First-principles data

[PET-MAD-S 1.6 (machine-learned potential)] rock-salt lead monosulfide, under +2.4% shear between [001] and [110]: lowest optical phonon frequency at Γ (imaginary shown as negative) = 66.89 1/cm
[PET-MAD-S 1.6 (machine-learned potential)] AgH8ScTl4 (No. 65) (remark: without LO-TO splitting): highest phonon wavenumber at q = 0 (without LO–TO splitting) = 1704 1/cm
[LDA] B2NP (P3m1), +1% uniaxial strain along [1-100]: computed Eg^dir = 0.923 eV
[HSE06@PBE] 4H-carborundum: computed band gap = 3.22 eV; vs observed: band gap = 3.3 eV (4H)